First-principles data

rhombohedral Hf2V3Pt [R-3m, rhombohedral] by r²SCAN -> field gradient Vzz (Hf) -9.34 ×10²¹ V/m², field gradient's asymmetry (Hf) 0.00, quadrupole coupling size (Hf) 761 MHz, highest NQR line (Hf) 163 MHz, field gradient Vzz (V) -2.00 ×10²¹ V/m², field gradient's asymmetry (V) 0.43
tetragonal LaAgBiO [P4/nmm, tetragonal] by r²SCAN -> field gradient Vzz (La) 7.38 ×10²¹ V/m², field gradient's asymmetry (La) 0.00, quadrupole coupling size (La) 36.8 MHz, highest NQR line (La) 7.88 MHz, field gradient Vzz (Ag) -0.90 ×10²¹ V/m², field gradient's asymmetry (Ag) 0.00
ScRhGe [P-62m] by r²SCAN -> field gradient Vzz (Sc) -0.38 ×10²¹ V/m², field gradient's asymmetry (Sc) 0.49, quadrupole coupling size (Sc) 2.03 MHz, highest NQR line (Sc) 0.424 MHz, field gradient Vzz (Rh) 1.97 ×10²¹ V/m², field gradient's asymmetry (Rh) 0.79
tetragonal RuIr2 [I4/mmm, tetragonal] by r²SCAN -> field gradient Vzz (Ru) -1.32 ×10²¹ V/m², field gradient's asymmetry (Ru) 0.00, quadrupole coupling size (Ru) 14.7 MHz, highest NQR line (Ru) 4.40 MHz
triclinic C28H34CuN4O6 [P-1, triclinic] by r2SCAN+rVV10 -> field gradient Vzz (Cu) -8.06 ×10²¹ V/m², field gradient's asymmetry (Cu) 0.43, quadrupole coupling size (Cu) 42.9 MHz, highest NQR line (Cu) 22.1 MHz
triclinic Sr5FeMo4O15 [P1, triclinic] by r2SCAN+U -> field gradient Vzz (Fe) 3.03 ×10²¹ V/m², field gradient's asymmetry (Fe) 0.21
rhombohedral CsNpF6 [R-3, rhombohedral] by r2SCAN+U -> field gradient Vzz (Cs) 7.35 ×10²¹ V/m², field gradient's asymmetry (Cs) 0.08, quadrupole coupling size (Cs) 0.610 MHz, highest NQR line (Cs) 0.131 MHz, field gradient Vzz (F) 5.17 ×10²¹ V/m², field gradient's asymmetry (F) 0.47
Mn2Ge3O8 [C2/m] by r2SCAN+U -> field gradient Vzz (Mn) -2.84 ×10²¹ V/m², field gradient's asymmetry (Mn) 0.07, quadrupole coupling size (Mn) 22.7 MHz, highest NQR line (Mn) 6.80 MHz
Ni2RuS4 [Imma] by r²SCAN -> field gradient Vzz (Ru) -8.09 ×10²¹ V/m², field gradient's asymmetry (Ru) 0.45, quadrupole coupling size (Ru) 90.0 MHz, highest NQR line (Ru) 26.0 MHz
tetragonal LaPdAgGe2 [I-4m2, tetragonal] by r²SCAN -> field gradient Vzz (La) 2.03 ×10²¹ V/m², field gradient's asymmetry (La) 0.00, quadrupole coupling size (La) 10.1 MHz, highest NQR line (La) 2.17 MHz, field gradient Vzz (Ge) 5.50 ×10²¹ V/m², field gradient's asymmetry (Ge) 0.10
Rb3SmY2S6 [C2/m] by r2SCAN+rVV10 -> field gradient Vzz (Y) 2.00 ×10²¹ V/m², field gradient's asymmetry (Y) 0.01
triclinic MoTe4Br [P-1, triclinic] by r2SCAN+rVV10 -> field gradient Vzz (Mo) -0.76 ×10²¹ V/m², field gradient's asymmetry (Mo) 0.25, quadrupole coupling size (Mo) 0.404 MHz, highest NQR line (Mo) 0.120 MHz, field gradient Vzz (Br) 17.6 ×10²¹ V/m², field gradient's asymmetry (Br) 0.93
orthorhombic SrRhGa2 [Cmcm, orthorhombic] by r²SCAN -> field gradient Vzz (Ga) 8.25 ×10²¹ V/m², field gradient's asymmetry (Ga) 0.04, quadrupole coupling size (Ga) 34.1 MHz, highest NQR line (Ga) 17.1 MHz
Sc2VInN [P4/mmm] by r²SCAN -> field gradient Vzz (N) 0.43 ×10²¹ V/m², field gradient's asymmetry (N) 0.00, quadrupole coupling size (N) 0.215 MHz, highest NQR line (N) 0.161 MHz
monoclinic Fe3Ni6Zn [P21/m, monoclinic] by r²SCAN -> field gradient Vzz (Zn) -0.67 ×10²¹ V/m², field gradient's asymmetry (Zn) 0.92, quadrupole coupling size (Zn) 1.97 MHz, highest NQR line (Zn) 0.529 MHz
orthorhombic LaCo5 [Imma, orthorhombic] by r²SCAN -> field gradient Vzz (La) 10.8 ×10²¹ V/m², field gradient's asymmetry (La) 0.13, quadrupole coupling size (La) 53.7 MHz, highest NQR line (La) 11.5 MHz
cubic Rb2InMoF6 [Fm-3m, cubic] by r2SCAN+U -> field gradient Vzz (Rb) 0.00 ×10²¹ V/m², field gradient Vzz (In) -0.006 ×10²¹ V/m², field gradient's asymmetry (In) 0.00, quadrupole coupling size (In) 0.112 MHz, highest NQR line (In) 0.019 MHz, field gradient Vzz (Mo) 0.007 ×10²¹ V/m²
tetragonal K5AgO2S [P4/mmm, tetragonal] by r2SCAN+rVV10 -> field gradient Vzz (Ag) -26.1 ×10²¹ V/m², field gradient's asymmetry (Ag) 0.00, field gradient Vzz (O) 8.73 ×10²¹ V/m², field gradient's asymmetry (O) 0.00, quadrupole coupling size (O) 5.40 MHz, highest NQR line (O) 1.62 MHz
monoclinic V8GaC4 [C2/m, monoclinic] by r²SCAN -> field gradient Vzz (Ga) 7.88 ×10²¹ V/m², field gradient's asymmetry (Ga) 0.40, quadrupole coupling size (Ga) 32.6 MHz, highest NQR line (Ga) 16.7 MHz
Li2ScInO4 [P2/m] by r²SCAN -> field gradient Vzz (Sc) -1.32 ×10²¹ V/m², field gradient's asymmetry (Sc) 0.75, quadrupole coupling size (Sc) 7.04 MHz, highest NQR line (Sc) 1.42 MHz, field gradient Vzz (In) 3.96 ×10²¹ V/m², field gradient's asymmetry (In) 0.06
orthorhombic Pt3Ag [Cmmm, orthorhombic] by r²SCAN -> field gradient Vzz (Ag) 3.54 ×10²¹ V/m², field gradient's asymmetry (Ag) 0.31
AgSc(SeO4)2 [R-3] by r²SCAN -> field gradient Vzz (Se) -6.69 ×10²¹ V/m², field gradient's asymmetry (Se) 0.00
triclinic CuNiSe2 [P-1, triclinic] by r²SCAN -> field gradient Vzz (Cu) -2.02 ×10²¹ V/m², field gradient's asymmetry (Cu) 0.17, quadrupole coupling size (Cu) 10.7 MHz, highest NQR line (Cu) 5.39 MHz, field gradient Vzz (Ni) -5.63 ×10²¹ V/m², field gradient's asymmetry (Ni) 0.51
tetragonal LaTaS4 [I41/amd, tetragonal] by r2SCAN+rVV10 -> field gradient Vzz (La) -0.66 ×10²¹ V/m², field gradient's asymmetry (La) 0.00, quadrupole coupling size (La) 3.30 MHz, highest NQR line (La) 0.708 MHz, field gradient Vzz (Ta) -6.67 ×10²¹ V/m², field gradient's asymmetry (Ta) 0.00
CaInGa [P-6m2] by r²SCAN -> field gradient Vzz (In) 6.07 ×10²¹ V/m², field gradient's asymmetry (In) 0.00, quadrupole coupling size (In) 113 MHz, highest NQR line (In) 18.9 MHz, field gradient Vzz (Ga) 2.76 ×10²¹ V/m², field gradient's asymmetry (Ga) 0.00
(C4H4N2)(C6H2O2F4) [P-1] by r2SCAN+rVV10 -> field gradient Vzz (O) 15.9 ×10²¹ V/m², field gradient's asymmetry (O) 0.57, quadrupole coupling size (O) 9.82 MHz, highest NQR line (O) 2.79 MHz, field gradient Vzz (N) -9.17 ×10²¹ V/m², field gradient's asymmetry (N) 0.46
tetragonal Mg2RhPt [P4/mmm, tetragonal] by r²SCAN -> field gradient Vzz (Mg) 0.06 ×10²¹ V/m², field gradient's asymmetry (Mg) 0.00, quadrupole coupling size (Mg) 0.277 MHz, highest NQR line (Mg) 0.083 MHz, field gradient Vzz (Rh) 1.40 ×10²¹ V/m², field gradient's asymmetry (Rh) 0.00
monoclinic KVO2(SeO4)·3H2O [P21, monoclinic] by r²SCAN -> field gradient Vzz (K) -1.40 ×10²¹ V/m², field gradient's asymmetry (K) 0.77, quadrupole coupling size (K) 2.04 MHz, highest NQR line (K) 1.12 MHz, field gradient Vzz (V) -7.10 ×10²¹ V/m², field gradient's asymmetry (V) 0.85
trigonal KTlTaBr6 [P-31c, trigonal] by r2SCAN+rVV10 -> field gradient Vzz (K) 0.70 ×10²¹ V/m², field gradient's asymmetry (K) 0.46, quadrupole coupling size (K) 1.02 MHz, highest NQR line (K) 0.528 MHz, field gradient Vzz (Tl) 7.20 ×10²¹ V/m², field gradient's asymmetry (Tl) 0.22
monoclinic KV2AsO8 [C2/m, monoclinic] by r²SCAN -> field gradient Vzz (K) -2.28 ×10²¹ V/m², field gradient's asymmetry (K) 0.21, quadrupole coupling size (K) 3.32 MHz, highest NQR line (K) 1.67 MHz, field gradient Vzz (V) -2.16 ×10²¹ V/m², field gradient's asymmetry (V) 0.68
LaTaO4 [Cmc21] by r²SCAN -> field gradient Vzz (La) 20.6 ×10²¹ V/m², field gradient's asymmetry (La) 0.20, quadrupole coupling size (La) 102 MHz, highest NQR line (La) 21.9 MHz, field gradient Vzz (Ta) -9.61 ×10²¹ V/m², field gradient's asymmetry (Ta) 0.22
rhombohedral Ca2IrAl [R3m, rhombohedral] by r2SCAN+rVV10 -> field gradient Vzz (Al) 4.17 ×10²¹ V/m², field gradient's asymmetry (Al) 0.00, quadrupole coupling size (Al) 14.8 MHz, highest NQR line (Al) 4.43 MHz